Calculated properties

defect chalcopyrite CdGa2Te4 (I-4); HSE; Heyd–Scuseria–Ernzerhof (HSE06) energy gap E_g 2.01 eV
Tl2NiMnO6 (R3); HSE; Heyd–Scuseria–Ernzerhof (HSE06) energy gap E_g 1.80 eV
TlCrSn₂Se₆ (C2/m, #12); HSE; Heyd–Scuseria–Ernzerhof (HSE06) energy gap E_g 0.87 eV
tellurium dioxide (TeO₂) (P2₁2₁2₁, #19); HSE; Heyd–Scuseria–Ernzerhof (HSE06) energy gap E_g 4.26 eV; vs experimental value: TeO2 (P41212): optical gap 3.5 eV